Simulation summary

r²SCAN+rVV10 predicts that R-3c GaF3(01-12) on P21/c TaON(100) has a W_sep of 1.70 J/m^2, a shortest interatomic distance across the interface of 1.95 angstrom and a dipole-induced potential shift at the interface of 2.04 eV.

r²SCAN+rVV10 gives Ti-terminated Ti2AlC(0001) covered by niobium(110) a W_sep of 4.54 J/m^2, a W_adh (upper limit 2 × metal surface energy) of 4.54 J/m^2, an equilibrium contact angle of 33.9 ° and an interlayer distance at the interface of 2.50 angstrom.

r²SCAN+rVV10 gives lead tungstate (101) covered by palladium(001) (remark: this method failed a lab check: a work of adhesion's change between two substrates) a W_sep of 0.940 J/m^2, a W_adh (upper limit 2 × metal surface energy) of 0.939 J/m^2 and an equilibrium contact angle of 124 °.

r²SCAN+rVV10 gives cubic vanadium dihydride (111) with a cubic platinum(100) overlayer, fit 4 a W_sep of 3.43 J/m^2, a shortest interatomic distance across the interface of 1.72 angstrom and a contact potential difference Φ(Pt) − Φ(VH2) of 1.29 eV.